First-principles data

| Compound | Case | Method | Result |
|---|---|---|---|
| intermediate of the gas-phase ligand exchange Cu(acac)2 + SiCl4 → Cu(acac)Cl + SiCl3OC(CH3)(CHC(CH3)(O)) | doublet, with both the old and the new bonds; acac: acetylacetonate | ωB97X-D3(BJ) | Cu-O internuclear distance for the bond broken in going from reactants to products 2.02 Å; Mayer bond order (MBO) of the Cu–O bond cleaved during the reaction 0.49; Si-Cl internuclear distance for the bond broken in going from reactants to products 2.45 Å; Mayer bond order (MBO) of the Si–Cl bond cleaved during the reaction 0.59; separation of the copper and chlorine atoms between which the reaction forms a bond 2.27 Å; bond order (Mayer) of the Cu–Cl bond formed on going from reactants to products 0.68 |
| the transition state of the gas-phase ligand exchange Cu(acac)2 + Al(C2H5)3 → Cu(C2H5)(acac) + Al(C2H5)2(acac) | doublet path, step 2 of 2; acac: acetylacetonate | ωB97X-D3(BJ) | Cu-O internuclear distance for the bond broken in going from reactants to products 2.03 Å; Mayer bond order (MBO) of the Cu–O bond cleaved during the reaction 0.33; Al-C internuclear distance for the bond broken in going from reactants to products 2.23 Å; Mayer bond order (MBO) of the Al–C bond cleaved during the reaction 0.50; separation of the copper and carbon atoms between which the reaction forms a bond 2.08 Å; bond order (Mayer) of the Cu–C bond formed on going from reactants to products 0.71 |